When Li2MnO6Re (R3, No. 146) is calculated with r2SCAN, the volume per atom is 10.0 Å³ per atom.
We ran r2SCAN+U on Co3F7 (P-1, No. 2) and found that its volume per atom is 12.6 Å³ per atom.